Simulation summary

bare Si(111), with adatoms and rest atoms (2×2), surface Si atom (bonded to 4 Si; 1.8 Å below the surface's top heavy atom; one of 9 alike) by r2SCAN+rVV10 (remark: the real surface's full reconstruction is left out) -> d_min(Si–Si) 2.35 angstrom, longest Si-Si bond distance 2.41 angstrom